Calculated properties

| compound | system | functional | remark | difference in cell dipole moment, after minus before adsorption (positive if its positive end points outward) [e Å] | vibrational zero-point term in the adsorption energy [eV] | adsorption entropy ΔS_ads at 250 °C and 1 bar, harmonic approximation [J/(mol K)] |
|---|---|---|---|---|---|---|
| amorphous Al2O3 with 7.2 OH per 100 Å² of surface | tricarbonyl(cycloheptatriene)molybdenum adsorbed, surface cell area 1.11 nm² | r²SCAN+rVV10 | one patch of a glass that a learned potential made; the slab has a lower form | 0.55 | 0.05 | -210 |